Computed values

According to DFT (r2SCAN), orthorhombic FeSiB in No. 58 has a net spin moment of 0.00 μ_B/atom.